Computed values

crystal	case	method	remark	result
interstitial hydrogen in amorphous gallium zinc oxide (Ga:Zn = 2:1)	168-atom cell, configuration 7	r2SCAN meta-GGA	a learned potential made the glass; the activation energy is too high, to judge by measurements	long-range migration barrier from the deepest site (charge +1) 1.00 eV
interstitial H in amorphous SnO2	mean over samples	r2SCAN meta-GGA	a learned potential made the glass; the activation energy is too high, to judge by measurements on In-Ga-Zn oxides	long-range migration barrier from the deepest site (charge +1) 1.31 eV
interstitial H in amorphous In-Hf oxide (In:Hf = 5:1)	155-atom sample no. 1	DD-PBE0	a learned potential made the glass; the activation energy is too high, to judge by measurements on In-Ga-Zn oxides	long-range migration barrier from the deepest site (charge +1) 1.44 eV
hydrogen interstitial defect in amorphous In-Al-Zn oxide of metal composition In:Al:Zn = 3:1:2	154-atom cell, configuration 4	HISS	a learned potential made the glass; the activation energy is too high, to judge by measurements on In-Ga-Zn oxides	long-range migration barrier from the deepest site (charge +1) 1.38 eV
interstitial H in amorphous In-Ga-Sn-Zn oxide (In:Ga:Sn:Zn = 2:1:1:2)	145-atom cell, configuration 2	DD-PBE0	a learned potential made the glass; the activation energy is too high, to judge by measurements on In-Ga-Zn oxides	long-range migration barrier from the deepest site (charge +1) 1.34 eV
H_i in amorphous InGaZnO<sub>4</sub> generated with a cooling rate of 3 K/ps	168-atom cell, configuration 6	HSE06 (relaxed in HSE06)	a learned potential made the glass; the activation energy is too high, to judge by measurements	long-range migration barrier from the deepest site (charge +1) 1.31 eV
interstitial H in amorphous Sn-Zn oxide (Sn:Zn = 1:1)	155-atom sample no. 4	HSE06 hybrid DFT	a learned potential made the glass; the activation energy is too high, to judge by measurements on In-Ga-Zn oxides	long-range migration barrier from the deepest site (charge +1) 1.31 eV
an O vacancy in amorphous In-Zn oxide (In:Zn = 1:2)	156-atom sample no. 1	HISS	a learned potential made the glass; not checked against measurements	long-range migration barrier from the deepest site (charge +2) 1.44 eV